Simulation summary

MgCu2SiTe4 (I-42m) by PET-OMat-S+D3(BJ) (machine-learned potential) (remark: without LO-TO splitting) → ω<sub>max</sub>(Γ) 365 cm-1